crystal, functional, remark, result
F-43m LiAlSi(110) covered by P3121 BaZnO2(01-12), r²SCAN+rVV10, -, work of separation 1.48 J/m²; shortest distance across 1.70 Å; interface dipole -1.08 eV
P-4m2 AlGaAs2(001) [zincblende (100)] covered by P6/mmm YSi2(10-10), r²SCAN+rVV10, this method failed a lab check: work of separation, work of separation 1.38 J/m²
P63mc ZnO(11-20) covered by Pcca BiGaO3(001), r²SCAN+rVV10, -, work of separation 1.48 J/m²; shortest distance across 1.91 Å; interface dipole 0.351 eV
P42/mnm SnO2(100) covered by I-42d AgInS2(110), r²SCAN+rVV10, -, work of separation 0.695 J/m²; shortest distance across 2.12 Å; interface dipole -0.393 eV
I-42m Cu2HgSiTe4(001) on I4/mmm BaO2(001), r²SCAN+rVV10, -, work of separation 0.406 J/m²; shortest distance across 2.06 Å; interface dipole 1.11 eV
P63/mmc GaSe(0001) on I4/mmm Bi2O2Se(101), r²SCAN+rVV10, -, work of separation 0.266 J/m²; shortest distance across 3.36 Å; interface dipole 0.00652 eV
Pnma CuSbS2(100) covered by Fm-3m Yb(100), r²SCAN+rVV10, this method failed a lab check: work of separation, work of separation 4.00 J/m²
"Pm-3m ErMg(110) on Fm-3m Cu(110), fit 3", r²SCAN+rVV10, -, work of separation 2.87 J/m²; shortest distance across 2.48 Å; contact potential -0.739 eV